Calculations on AgBi2SbO6 (space group P-1, No. 2) with r2SCAN+rVV10 yield a density of 8.56 g/cm³ and a cohesive energy of 4.12 eV/atom.
Calculations on BiScO2 (space group P-1, No. 2) with r2SCAN+rVV10 yield a density of 6.31 g/cm³, an energy above competing phases of 97 meV/atom and a cohesive energy of 5.74 eV/atom.
Calculations on Sr10Mg5WMo4O30 (space group P-1, No. 2) with r2SCAN yield a density of 5.52 g/cm³, an energy above competing phases of 0 meV/atom and a cohesive energy of 5.77 eV/atom.
With r2SCAN, we obtain for HfNbSi2 (space group Pmc21) a density of 8.44 g/cm³, an energy above competing phases of 80 meV/atom, a cohesive energy of 6.25 eV/atom and a states at Fermi level of 0.42 per eV per atom.
Calculations on Co4Sn5 (space group P4/mmm) with r2SCAN yield a density of 8.22 g/cm³, an energy above competing phases of 306 meV/atom, a cohesive energy of 3.61 eV/atom and a states at Fermi level of 0.41 per eV per atom.
With r2SCAN+rVV10, we obtain for OsSe6 (space group C2/m, No. 12) a density of 6.99 g/cm³, an energy above competing phases of 133 meV/atom, a cohesive energy of 3.53 eV/atom and a states at Fermi level of 0.28 per eV per atom.
Calculations on Cu2Sn2O5 (space group P1) with r2SCAN+rVV10 yield a density of 6.81 g/cm³, an energy above competing phases of 65 meV/atom, a cohesive energy of 4.69 eV/atom and a states at Fermi level of 0.04 per eV per atom.
With r2SCAN, we obtain for Fe2Pd3CuAl6 (space group P4/mmm, No. 123) a density of 6.86 g/cm³, an energy above competing phases of 23 meV/atom, a cohesive energy of 4.49 eV/atom and a states at Fermi level of 0.26 per eV per atom.